First-principles data

DFT (LDA) predicts that tetragonal (P42/nmc) ZrO2 with Ga on 6.25% of the cation sites and compensating vacancies on 1.56% of the O sites (clamped to the polar phase's (111) plane at -2% biaxial strain, in its own lowest orientation, one quasi-random Zr30Ga2O63 cell) (remark: the same calculation in r2SCAN+rVV10 missed its lab check) has an energy relative to the antipolar Pbca film of -44.0 meV per formula unit.